First-principles data

r²SCAN on HSE06 geometries predicts that interstitial Ir in wurtzite GaN (P63mc) (charge 0, spin 1/2, about Cs symmetry, nucleus: Ga with 4 N at 1.91 to 2.06 Å and 1 Ir at 2.43 Å, 2.43 Å from the atom with the most spin, mean of 2 alike) (remark: the sign means little, as η is near 1) has a ⁶⁹Ga nuclear quadrupole coupling eQV_zz/h of 26.8 MHz.